Calculated properties

Calculations on the point defect C_i^{0} in ZrCuAl2 (space group P4/mmm) (32-atom cell, from the pure elements) with PET-OMAD-S (machine-learned potential) yield a ΔE_f of 0.54 eV.